Simulation summary

Formula	Case	Theory	Remark	E$_{upright}$/heaped − E$_{flat}$ [eV]
W_4 on hydroxylated monoclinic HfO$_{2}$($\bar{1}$11) (2.3 terminal, 2.3 bridging OH per nm²)	without surface reaction	HSE06+D3(BJ)//r2SCAN+rVV10	the same calculation in r2SCAN+rVV10 missed its lab check; rests on an intact structure that is metastable against reacting with the surface	0.13